Simulation summary

According to PBEsol, a (10-10)-oriented film of CaBa5 (film thickness ca. 13 Å, Miller–Bravais indices {11-20} in the hexagonal parent, La substitution at the outermost Ba positions) has a mean nearest-neighbour (NN) spacing of 3.479 Å, a thickness between the outermost atoms of 9.229 Å and a distance from a substituted site to the nearest host atom in the film of 3.415 Å.

According to HSE06, the (1 0 1) facet of β-silver cadmium iodide [I-42m] (5.7 Å thick layer) has a mean nearest-neighbour (NN) spacing of 2.750 Å, an extent of the slab's atomic coordinates along the surface normal of 4.476 Å and a shortest nearest-neighbor distance of 2.742 Å.